{"compound": "Ge1 O8 Ti2 Zr1", "space_group": "Cm", "system": "neutral vacant O site (site 3 of 8), 36-atom simulation cell, with respect to the elemental phases", "method": "LDA", "remark": "doubtful: it includes the strain energy of another functional's geometry", "formation energy E_f [eV]": 5.43}